HfO2 in Pca21, Al on Hf's site next to Ti on Hf's site, charge 0, spin 1/2, about C1 symmetry, nucleus: Hf with 7 O at 2.02 to 2.26 Å, 2.23 Å from the atom with the most spin; HSE06 hybrid DFT (remark: a lower, rearranged state exists; the electron may be partly the host's own; the isotropic part lacks core polarization); principal ¹⁷⁷Hf hyperfine value (smallest in size): -10.3 MHz; principal ¹⁷⁷Hf hyperfine value (middle in size): -10.6 MHz; principal ¹⁷⁷Hf hyperfine value (largest in size): -11.4 MHz
nickel silicide NiSi₂ in Fm3̄m, C1 (fluorite) structure, fully relaxed tensile deformation in the [111] direction; r2SCAN meta-GGA (remark: past the first instability in r2SCAN); true tensile stress (at 27.5% tensile strain): 26.6 GPa; true tensile stress (at 30% tensile strain): 26.9 GPa; true tensile stress (at 32.5% tensile strain): 26.1 GPa
clean Ta(110), ordered monolayer of the carboxylic acid C5H10O2 (R-COOH → RCOO* + ½ H2, R = butyl), coverage 5.21 molecules nm⁻², 2 per surface cell; BEEF-vdW on rev-vdW-DF2 geometries (remark: not checked against measurements; a carboxylate has bent over, and binds through its carbon too); reaction energy per molecule (from the uncoated surface and the gas, negative if favourable): -2.86 eV
zinc selenide ZnSe, Sc-on-Zn substitution, at the chemical-potential limit giving the lowest formation energy, Δμ(Sc) = -2.38 eV, Δμ(Zn) = 0 eV (elemental references); r2SCAN with HSE06 band edges (remark: not checked against measurements); formation energy with Fermi level at valence band top (charge +1): -0.57 eV; formation energy with Fermi level at valence band top (charge -1): 4.79 eV; formation energy with Fermi level in mid gap: 0.64 eV
magnesium oxide MgO, Cu-on-Mg substitution, net magnetization 2 μB (q = +1), 1 μB (q = 0); r2SCAN meta-GGA (remark: such values missed their lab check); relaxation energy (charge +1, from the geometry of charge 0): 1.01 eV; Huang Rhys factor (charge +1, from the geometry of charge 0): 15; effective phonon energy (charge +1, along the +1/0 configuration coordinate): 60 meV; relaxation energy (charge 0, from the geometry of charge +1): 1.15 eV; Huang Rhys factor (charge 0, from the geometry of charge +1): 16; effective phonon energy (charge 0, along the +1/0 configuration coordinate): 64 meV
first transition state in the aqueous cleavage of the Si-N bond of Si(CH3)(NH2)2-NHSiH3 (a cluster model of SiCN) by HO2⁻ (keeping its O-O bond), 3 further explicit waters, etchant at 1 mol/L, associative path; at this point: Si-O forms; ωB97M-V/SMD//B3LYP-D4; Si-N Wiberg bond order (bond to the leaving group): 0.76; intrinsic atomic orbital charge on the central Si: 1.63 e; intrinsic atomic orbital charge on the leaving N: -1.17 e; Si-O Wiberg bond order (forming bond): 0.21
diffusion of the pair of substitutional Mg and a vacancy on Al sites along the Σ5 (310)[001] symmetric tilt grain boundary in θ-CuAl2; DFT (PBEsol) (remark: not checked against measurements); migration barrier (along [001]): 1.35 eV; migration barrier (along [1-30]): 2.06 eV; migration barrier in the easiest direction minus the bulk's: 0.37 eV; migration barrier in the easiest direction minus the bulk's, plus the segregation energy: -0.39 eV
an O vacancy with added H near the interface of amorphous Hf0.5Zr0.5O2 on amorphous SiO2, 1.2 Å into the amorphous Hf0.5Zr0.5O2 from interface 1; HISS (remark: one site in one model; shallow levels aren't counted; the passivant doesn't stay bonded at the defect; includes a wider rearrangement of the stack); stable charge with the Fermi level at the VBM of amorphous Hf0.5Zr0.5O2: 3 e; stable charge with the Fermi level at the CBM of amorphous Hf0.5Zr0.5O2: 1 e
fluorinated β-Ga₂O₃(010) with surface densities of 2.9 nm⁻² terminal F and 8.7 nm⁻² bridging F, etch step *GaF2 + *O + HF(g) + H2O(g) → *GaF2-F + *O-H + H2O(g) (HF splitting its H-F bond over GaF2 and O, with H2O as the proton's relay), at a site with one Ga that starts bonded to F at 1.75, F at 1.99, O at 1.87, O at 1.87 and O at 2.05 Å, 1.37 nm² cell; rev-vdW-DF2//r2SCAN+rVV10 (remark: not checked against measurements; the product is barely a minimum; the surface is metastable, as it has a lower form); reaction energy (from the separated reactants to the adsorbed products, before desorption): -1.13 eV; desorption energy of the gaseous product: 0.75 eV
aqueous cleavage of the Si-N bond of Si(OSi(OH)3)(OH)2-NHSiH3 (a cluster model of nitride with silica on it) by HF with HCl, 3 additional explicit water molecules, 1 M preassociated etchant, associative pathway; ωB97M-V/SMD//B3LYP-D4 (remark: this method missed its lab check); Gibbs energy of the reactant complex relative to the separated reactants (25 °C): -2.2 kJ/mol; Gibbs energy of the first transition state relative to the separated reactants (Si-F forms and H transfer, 25 °C): 11.1 kJ/mol; Gibbs energy of the intermediate relative to the separated reactants (adduct, 25 °C): -32.8 kJ/mol; Gibbs energy of the second transition state relative to the separated reactants (Si-N breaks, 25 °C): -11.9 kJ/mol; Gibbs energy of the product complex relative to the separated reactants (25 °C): -76.3 kJ/mol
gallium nitride GaN, In-on-Ga substitution adjacent to a Mn-on-Ga substitution, charge -1, spin 5/2, about Cs symmetry, nucleus: Ga with 4 N at 1.90 to 1.97 Å, 3.17 Å from the atom with the most spin; HSE06 hybrid DFT (remark: the isotropic part lacks core polarization); isotropic ⁶⁹Ga hyperfine coupling a: 7.47 MHz; axial ⁶⁹Ga hyperfine coupling b (A∥ = a + 2b): 0.62 MHz
the reaction MoO2I2* → MoO2I* + I* on Mo(110) precovered with 10.7 CO per nm², 1.12 nm² cell; harmonic transition-state theory on rev-vdW-DF2 (remark: this method missed its lab check on clean surfaces' barriers; the layer rearranges into a higher form than its reference, and a lower one may exist; the barrier may be too high, as the path starts above the reactants' lowest state; the saddle has no imaginary mode on a rigid slab; may be too fast, as any rise to the separated fragments isn't counted); log10 of the forward rate constant in s⁻¹ (200 °C): -2.3; log10 of the forward rate constant in s⁻¹ (300 °C): 0.3; log10 of the forward rate constant in s⁻¹ (400 °C): 2.1
clean W(110), surface W atom (bonded to 10 W, and to Cl of the adsorbate; level with the adsorbate-free surface's top heavy atom; one of 8 alike) beside reacted SnCl4 (split into Sn (on W) and 4 × Cl (on W)), 0.88 nm⁻² coverage; PBEsol ΔSCF on r2SCAN+rVV10 geometries (remark: its lab check passed, but had no case like this; other products may be lower); core-level W 4f7/2 binding energy (from the Fermi level, calibrated to one measured line): 31.26 eV; core-level W 4f7/2 binding-energy shift (relative to the substrate's own line): -0.13 eV
palladium silicide Pd₂Si in P6̄2m, Cr in an interstitial position; PBEsol on r2SCAN geometries (remark: not checked against measurements); solution energy (against bulk Cr): 1.81 eV
NiAl in Pm-3m, in shear on (112) along [11-1], other stresses relaxed; r2SCAN meta-GGA; strain energy (at 1.4% shear strain): 0.4 meV/atom; strain energy (at 3.5% shear strain): 2.6 meV/atom; strain energy (at 7% shear strain): 11.4 meV/atom; strain energy (at 10.5% shear strain): 27.0 meV/atom
amorphous mixed oxide of indium, gallium and zinc in the atomic proportions 3:1:2, In atom (bonded to 6 O; 3.49 Å from the defect) at an O vacancy with one H 3.6 Å away (charge -1; as H on metal; the missing O was bonded to 3 In and 1 Ga; the metals nearest to the vacant site are Zn at 1.5 Å, Ga at 1.6 Å, In at 2.5 Å, Zn at 2.8 Å and Zn at 3.5 Å); LAK on r2SCAN geometries (remark: such values missed their lab check, which had only other elements; a learned potential made the glass; it may ionize in a larger cell; metals trap two of the electrons, and in HSE06 such forms are almost never as stable as charge +1); quadrupole coupling C_Q of ¹¹⁵In: -372 MHz